Crystal  Space group  Method  Remark  Energy of mixing from WO3 and MoO3 in the P-421m structure [meV/atom]
ordered Mo<sub>0.75</sub>W<sub>0.25</sub>O<sub>3</sub>  Cm, No. 8  PBE0  doubtful: the cell and its end members may not have kept one structure  2.096
ordered Mo<sub>0.5</sub>W<sub>0.5</sub>O<sub>3</sub>  Cmm2, No. 35  r2SCAN+rVV10  doubtful: the cell and its end members may not have kept one structure  4.132